Task: estimate the r2SCAN+rVV10 result for the 119Sn nuclear gamma resonance (NGR) spectrum of monoclinic Br12Ca5Sn (C2/m, #12).
Answer: tin isomer shift referenced to SnO2 or CaSnO3 4.25 mm/s, Mössbauer quadrupole splitting of tin -0.19 mm/s, EFG V_zz (Sn) 2.27 ×10²¹ V/m² and (V_xx − V_yy)/V_zz at the Sn site 0.00

Task: estimate the r2SCAN result for the 119Sn nuclear gamma resonance (NGR) spectrum of hexagonal Al3RhSc3Sn2 (P-62m, #189).
Answer: tin isomer shift referenced to SnO2 or CaSnO3 1.71 mm/s, Mössbauer quadrupole splitting of tin 0.83 mm/s, EFG V_zz (Sn) -9.96 ×10²¹ V/m² and (V_xx − V_yy)/V_zz at the Sn site 0.00

Task: estimate the r2SCAN result for the 119Sn Mössbauer spectrum of Ba5In2Al3Sn (P-6m2).
Answer: tin isomer shift referenced to SnO2 or CaSnO3 1.98 mm/s, Mössbauer quadrupole splitting of tin -0.21 mm/s, EFG V_zz (Sn) 2.48 ×10²¹ V/m² and (V_xx − V_yy)/V_zz at the Sn site 0.00

Q: What does r2SCAN give for the 119Sn nuclear gamma resonance (NGR) spectrum of tetragonal NSc2Sn2Y2 (I4/mmm, #139)?
A: The tin isomer shift referenced to SnO2 or CaSnO3 is 1.74 mm/s, the Mössbauer quadrupole splitting of tin is 0.03 mm/s, the EFG V_zz (Sn) is -0.34 ×10²¹ V/m² and the (V_xx − V_yy)/V_zz at the Sn site is 0.00.

Task: estimate the r2SCAN+rVV10 result for the 119Sn Mössbauer spectrum of BaAg2SnSb2 (P-3m1).
Answer: tin isomer shift referenced to SnO2 or CaSnO3 3.46 mm/s, Mössbauer quadrupole splitting of tin 0.25 mm/s, EFG V_zz (Sn) -3.04 ×10²¹ V/m² and (V_xx − V_yy)/V_zz at the Sn site 0.00

Task: estimate the r2SCAN result for the 119Sn Mössbauer spectrum of SrLa5Sn3 (P63/mcm).
Answer: tin isomer shift referenced to SnO2 or CaSnO3 1.84 mm/s, Mössbauer quadrupole splitting of tin -0.28 mm/s, EFG V_zz (Sn) 3.24 ×10²¹ V/m² and (V_xx − V_yy)/V_zz at the Sn site 0.45

Task: estimate the r2SCAN result for the 119Sn nuclear gamma resonance (NGR) spectrum of orthorhombic CoMgSn (Pnma, #62).
Answer: tin isomer shift referenced to SnO2 or CaSnO3 1.72 mm/s, Mössbauer quadrupole splitting of tin -1.76 mm/s, EFG V_zz (Sn) 20.1 ×10²¹ V/m² and (V_xx − V_yy)/V_zz at the Sn site 0.59

Q: What does r2SCAN give for the 119Sn Mössbauer spectrum of ZrZn2Sn (P4/mmm)?
A: The tin isomer shift referenced to SnO2 or CaSnO3 is 1.78 mm/s, the Mössbauer quadrupole splitting of tin is -1.59 mm/s, the EFG V_zz (Sn) is 19.1 ×10²¹ V/m² and the (V_xx − V_yy)/V_zz at the Sn site is 0.00.

Task: estimate the r2SCAN result for the 119Sn Mössbauer spectrum of Au7Al2Sn2 (P-1).
Answer: tin isomer shift referenced to SnO2 or CaSnO3 2.53 mm/s, Mössbauer quadrupole splitting of tin -0.52 mm/s, EFG V_zz (Sn) 5.60 ×10²¹ V/m² and (V_xx − V_yy)/V_zz at the Sn site 0.87

Q: What does r2SCAN give for the 119Sn Mössbauer spectrum of Mg6In5Sn (Cmmm)?
A: The tin isomer shift referenced to SnO2 or CaSnO3 is 2.35 mm/s, the Mössbauer quadrupole splitting of tin is 0.67 mm/s, the EFG V_zz (Sn) is -8.12 ×10²¹ V/m² and the (V_xx − V_yy)/V_zz at the Sn site is 0.09.

Task: estimate the r2SCAN result for the 119Sn nuclear gamma resonance (NGR) spectrum of monoclinic Au3P7Sn (P2_1/m, #11).
Answer: tin isomer shift referenced to SnO2 or CaSnO3 1.81 mm/s, Mössbauer quadrupole splitting of tin 0.73 mm/s, EFG V_zz (Sn) -8.71 ×10²¹ V/m² and (V_xx − V_yy)/V_zz at the Sn site 0.33

Task: estimate the r2SCAN result for the 119Sn Mössbauer spectrum of BaAgAl2Sn (I4mm).
Answer: tin isomer shift referenced to SnO2 or CaSnO3 1.96 mm/s, Mössbauer quadrupole splitting of tin 0.26 mm/s, EFG V_zz (Sn) -3.19 ×10²¹ V/m² and (V_xx − V_yy)/V_zz at the Sn site 0.00

Task: estimate the r2SCAN result for the 119Sn nuclear gamma resonance (NGR) spectrum of tetragonal Pd5ScSn (P4/mmm, #123).
Answer: tin isomer shift referenced to SnO2 or CaSnO3 1.66 mm/s, Mössbauer quadrupole splitting of tin 0.43 mm/s, EFG V_zz (Sn) -5.25 ×10²¹ V/m² and (V_xx − V_yy)/V_zz at the Sn site 0.00

Q: What does r2SCAN give for the 119Sn nuclear gamma resonance (NGR) spectrum of tetragonal IrLaPRhSn (P4/nmm, #129)?
A: The tin isomer shift referenced to SnO2 or CaSnO3 is 1.58 mm/s, the Mössbauer quadrupole splitting of tin is 0.27 mm/s, the EFG V_zz (Sn) is -3.31 ×10²¹ V/m² and the (V_xx − V_yy)/V_zz at the Sn site is 0.00.

Task: estimate the r2SCAN result for the 119Sn nuclear gamma resonance (NGR) spectrum of monoclinic Ga3Pt2SnSr2 (Cm, #8).
Answer: tin isomer shift referenced to SnO2 or CaSnO3 1.91 mm/s, Mössbauer quadrupole splitting of tin -0.68 mm/s, EFG V_zz (Sn) 8.09 ×10²¹ V/m² and (V_xx − V_yy)/V_zz at the Sn site 0.33

Q: What does r2SCAN give for the 119Sn nuclear gamma resonance (NGR) spectrum of orthorhombic CuSnY2 (Amm2, #38)?
A: The tin isomer shift referenced to SnO2 or CaSnO3 is 1.73 mm/s, the Mössbauer quadrupole splitting of tin is 0.42 mm/s, the EFG V_zz (Sn) is -5.00 ×10²¹ V/m² and the (V_xx − V_yy)/V_zz at the Sn site is 0.37.